First-principles data

r2SCAN+rVV10, without spin-orbit coupling, averaged at 300 K, over all directions gives rhombohedral GdBiSe3 (R3m, no. 160) an avg. mh* of 0.89 m_e.
r2SCAN+U+rVV10, without spin-orbit coupling, averaged at 300 K, over all directions predicts that α-Gd2Mo3O12 has an avg. mh* of 8.89 m_e.
r2SCAN, averaged at 300 K, over all directions predicts that Ba2ZnO3 (C2/c) has an avg. mh* of 3.29 m_e.
r2SCAN+rVV10, averaged at 300 K predicts that orthorhombic ZnBe2Se3 (Fdd2, no. 43) has an avg. mh* of 0.63 m_e.
r2SCAN, averaged at 300 K, over all directions predicts that CsBiSiS4 (P21/c) has an avg. mh* of 5.27 m_e.
r2SCAN+rVV10, averaged at 300 K predicts that Zn2SiO4 phase III has an avg. mh* of 1.97 m_e.
r2SCAN+rVV10, without spin-orbit coupling, averaged at 300 K, over all directions gives rhombohedral BiScTe3 (R3m, no. 160) an avg. mh* of 0.51 m_e.
r2SCAN, averaged at 300 K, over all directions predicts that 2H-SiC has an avg. mh* of 1.20 m_e. Measurements on SiC (phase not stated) find a hole mass of 1 m_e.
r2SCAN+rVV10, without spin-orbit coupling, averaged at 300 K, over all directions predicts that orthorhombic BiSc3S6 (Pnma, no. 62) has an avg. mh* of 1.23 m_e.
r2SCAN+rVV10, without spin-orbit coupling, averaged at 300 K, over all directions gives monoclinic Mg4VO5 (C2/m, no. 12) an avg. mh* of 7.75 m_e.
r2SCAN, averaged at 300 K, over all directions gives chalcopyrite CuBSe2 an avg. mh* of 0.57 m_e.
a calculation of effective masses (r2SCAN on HSE06's structure, without spin-orbit coupling) gives tetragonal ordered Mg0.5Cd0.5GeP2 (I-4, no. 82) an avg. mh* of 0.51 m_e, a mh* along the lightest direction of 0.40 m_e, an effective hole mass mh* along the direction of largest mass of 0.58 m_e, a density of states effective mass of holes mdh of 0.55 m_e, a separation ΔE between the top valence band and the next lower band at the hole band edge of 0.16 eV and a smallest energy separation to the next band among states near the valence band maximum of 0.10 eV.
r2SCAN, averaged at 300 K, over all directions gives rhombohedral InSiS3 (R-3, no. 148) an avg. mh* of 1.15 m_e.
r2SCAN, averaged at 300 K, over all directions gives hexagonal CuAuGa2O4 (P-6m2, no. 187) an avg. mh* of 0.73 m_e.
r2SCAN, averaged at 300 K, over all directions gives rhombohedral ZnIn2SnO6 (R3, no. 146) an avg. mh* of 4.05 m_e.
r2SCAN, without spin-orbit coupling, averaged at 300 K, over all directions predicts that orthorhombic SiTe (Cmc2_1, no. 36) has an avg. mh* of 0.45 m_e.